According to PBEsol, LaY2O4I [P4/mmm] has an average electron effective mass of 0.92 m0.

At the rev-vdW-DF2 level, barium lanthanum tantalum oxide (Ba2LaTaO6) [R-3] (under 6 GPa pressure) shows an average electron effective mass of 0.85 m0.

At the r²SCAN+D3(BJ) level, C6H16Ga2Cl4N2 [P-1] (using the C6H16Al2Cl4N2 cell parameters) shows an average electron effective mass of 1.66 m0.

According to r²SCAN+D3(BJ), Ga2Se3S2 [Cm] (remark: doubtful) has an average electron effective mass of 0.29 m0.

According to TASK, LaAgF4 [P4/mmm] has an average electron effective mass of 0.66 m0.

According to rVV10, Ga7AlSe8 [P3m1] has an average electron effective mass of 0.08 m0.

According to PBEsol, InB3N4 [Amm2] ((010) plane strained biaxially by +1.5%) (remark: doubtful: two programs disagree under PBEsol) has an average electron effective mass of 0.85 m0.

According to r2SCAN, beta-aluminium titanate ((001) plane strained biaxially by -2.4%) has an average electron effective mass of 2.29 m0.

At the r²SCAN+D3(BJ) level, C10H34N4Li2O22P4 [P-1] (remark: doubtful) shows an average electron effective mass of 8.66 m0.

At the HSE06 level, Sr2AuP [R3m] (on the lattice of Ba2AuP) shows an average electron effective mass of 0.45 m0.

According to PBEsol, Ca2CdPSb [Cmc2_1] (+0.5% [100] uniaxial strain) has an average electron effective mass of 0.17 m0.

According to PBEsol, ordered Hg0.25Mg0.75Se0.75Te0.25 [P3m1] has an average electron effective mass of 0.10 m0.

At the LDA level, strontium titanium oxide (Sr3Ti2O7) [Imm2] (using the Ca3Ti2O7 cell parameters) shows an average electron effective mass of 0.54 m0.

According to TASK, C18H16S2 [P2_1/c] (under 3 GPa pressure) has an average electron effective mass of 2.47 m0.

At the r2SCAN level, Pb6ZnSTe6 [R3m] shows an average electron effective mass of 0.20 m0.

According to r²SCAN+rVV10, C2H9N11O8 [C2/c] (remark: doubtful) has an average electron effective mass of 5.57 m0.